Calculated properties

At the HSE06//r2SCAN+rVV10 level, anatase TiO2(101) after O-to-Br exchange of 0.9 O atoms/nm² (2 Br per O removed), starting from the clean surface (1.16 nm² surface cell) shows a vacuum-referenced valence-band maximum (VBM) of the slab of -7.78 eV and a slab EC relative to the vacuum level of -5.09 eV.

According to PBEsol, the band of the umbrella of CH3 bonded to Si (2 modes per cell) at the reacting site after the step O-H* + SiMe3Cl → O-SiMe2Cl* + CH4 on amorphous SiO2 with 4.1 OH/nm² (cell area 1.5 nm²) (remark: not checked against measurements; one small patch, and a learned potential made the glass; the product may have lower forms) has an out-of-plane IR intensity per cell of 28 km/mol.

At the rev-vdW-DF2//r2SCAN+rVV10 level, the reaction Al(CH3)3* → Al(CH3)3(g) at the added Al atom (originally bonded to 5 F) on alpha-AlF3 (01-12) slab with one surplus AlF3 formula unit on the surface (1.92 nm² surface cell) (remark: not checked against measurements; a state may be metastable) shows an energy change on desorption of the etch product of 1.80 eV.

At the HSE06 on r2SCAN+rVV10 geometries level, an O-site vacancy at the (100)-plane 180° domain wall in Pca2₁ orthorhombic Hf0.5Zr0.5O2 (with the tetragonal pattern reversed and the polar layers in register, cations ordered in planes that alternate along c, charge +2, defect at (0.25, 0.25, 0.25) of the non-polar parent's cell, 4-fold O site, one defect per 51 Å² of wall, wall moving with oxygen crossing the cation plane) (remark: not checked against measurements) shows an energy barrier for moving the defect-free domain wall over the same wall area of 0.106 eV.

According to rev-vdW-DF2, gaseous C9H21O3Sb (SMILES CC(C)[O][Sb]([O]C(C)C)[O]C(C)C) (from the crystal with space group Pbca, 8 formula units per primitive cell) has an electric dipole moment of 1.10 D and a mean distance between bonded antimony and oxygen atoms of 1.985 Å.

According to r²SCAN, an Ag–vacancy defect pair (AgZn–VO) in zinc(II) oxide (charge state -1) (remark: such values missed their lab check) has an initial-state EB(defective) − EB(pristine) for O 1s, averaged over 3 atoms 2.8 Å from the defect center of -0.93 eV, an O 1s XPS binding energy shift from the pristine host (initial-state approximation, one atom 3.1 Å away from the defect center) of -0.45 eV, an initial-state EB(defective) − EB(pristine) for O 1s, averaged over 3 atoms 3.3 Å from the defect center of -0.40 eV, an initial-state EB(defective) − EB(pristine) for O 1s, averaged over 2 atoms 3.6 Å from the defect center of -0.34 eV and an initial-state EB(defective) − EB(pristine) for O 1s, averaged over 2 atoms 3.7 Å from the defect center of -0.30 eV.

According to HSE06-D3(BJ)//r2SCAN+rVV10, the reaction Si-H* + HfCp(NMe2)3 → Si-NMe2* + HfH(C5H5)(NMe2)2 (HfCp(NMe2)3 = (cyclopentadienyl)tris(dimethylamido)hafnium) on Si(100)-(2×1), with one H on each dimer atom (1.18 nm² cell) (remark: not checked against measurements) has a reaction energy to the adsorbed products, relative to the separated reactants of -0.47 eV, a ΔE, separated reactants → separated products of 0.26 eV and a reaction energy for desorption of the gaseous product of 0.73 eV.

At the ωB97M-V//ωB97X-D3(BJ) level, the gas-phase dissociative electron attachment e⁻ + GeCl3(OSiMe3) → GeCl3⁻ + OSiMe3 (remark: not checked against measurements) shows a 0 K thermochemical threshold energy of 0.52 eV.